Calculated properties

With rev-vdW-DF2//r2SCAN+rVV10, we obtain for the reaction O-H* + HfCp2Me2 → O-Hf(C5H5)2Me* + CH4 (HfCp2Me2 = bis(cyclopentadienyl)dimethylhafnium) at a full inhibitor layer of butanethiol (bound by BuSH + OH* → C4H9S* + H2O; 3.3 per nm²) on amorphous HfO2 with 6.7 OH per nm² (1.19 nm² cell) (remark: not checked against measurements; a surface atom is drawn up, over an unknown barrier; one patch of a glass that a learned potential made) a ΔE_rxn (separated reactants → adsorbed products) of -0.32 eV.